DFT results

reaction TaCl₂Br₂(g) + e⁻ → TaCl₂Br⁺(g) + Br(g) + 2e⁻ | B2GP-PLYP-D3(BJ)//ωB97X-D3(BJ) (remark: not checked against measurements) | thermodynamic threshold (T = 0 K) 11.21 eV
dissociative electron attachment to gas-phase MoO₂FCl yielding MoOFCl⁻ + O | B2GP-PLYP-D3(BJ)//ωB97X-D3(BJ) (remark: not checked against measurements) | thermodynamic threshold (T = 0 K) 4.63 eV
the gas-phase ion-pair formation e⁻ + IrCp(CO)(NH3) → IrCp(CO)⁻ + NH3⁺ + e⁻ | r2SCAN-D4//ωB97X-D3(BJ) (remark: not checked against measurements) | thermodynamic threshold (T = 0 K) 9.75 eV
the gas-phase dissociative ionization e⁻ + SnMe(SiH3) → Sn(SiH3) + CH3⁺ + 2 e⁻ | CCSD(T)//ωB97X-D3(BJ) (remark: not checked against measurements) | thermodynamic threshold (T = 0 K) 12.09 eV
appearance of F⁺ from gaseous CuFCl under electron impact (co-products: CuCl + 2 e⁻) | B2GP-PLYP-D3(BJ)//ωB97X-D3(BJ) (remark: not checked against measurements) | thermodynamic threshold (T = 0 K) 20.21 eV
the gas-phase dissociative electron attachment e⁻ + InFBr → InBr + F⁻ | r2SCAN-D4//ωB97X-D3(BJ) (remark: not checked against measurements) | thermodynamic threshold (T = 0 K) -0.33 eV
gas-phase dissociative ionization e⁻ + SiBr(NMe2) → Si(NMe2) + Br⁺ + 2 e⁻ | B2GP-PLYP-D3(BJ)//ωB97X-D3(BJ) (remark: not checked against measurements) | thermodynamic threshold (T = 0 K) 15.44 eV
gas-phase dissociative electron attachment e⁻ + RuCpEt(CO) → RuCpEt⁻ + CO | B2GP-PLYP-D3(BJ)//ωB97X-D3(BJ) (remark: not checked against measurements) | thermodynamic threshold (T = 0 K) 2.01 eV